Simulation summary

formula & case & theory & remark & isotropic 57Fe hyperfine parameter at the most spin-polarized atom in charge state +3 [MHz] \\
\hline
substitutional iron (Fe_In) with additional hydrogen near the a-HfO₂/a-In₂O₃ heterointerface & 3.0 Å into the amorphous In2O3 from interface 1 & HSE06 & one site in one model; this method missed its lab check & -23.2 \\